Computed values

Q: What does SevenNet-l3i5 (machine-learned potential) give for Ti3NbAl2C2 (No. 164) (P-3m1 site ordering, fraction of unlike pairs = 17%)?
A: The GH is 70.64 GPa, the VRH Young's modulus is 182.3 GPa, the Γ-point frequency of the computational cell's topmost phonon branch is 548.5 cm^-1 and the energy relative to the P3m1 ordering is -0.260 meV per atom.

Task: estimate the PBE result for HfV (Cmmm) (on the lattice of TaV).
Answer: electronic DOS in a window of about ±0.2 eV centered on the Fermi energy 1.800 states/eV per atom, mean Fermi velocity ⟨vF⟩ 3.401 10⁵ m/s, spin polarization near the Fermi level -1.87 % and max. atomic spin moment ms 0.367 μB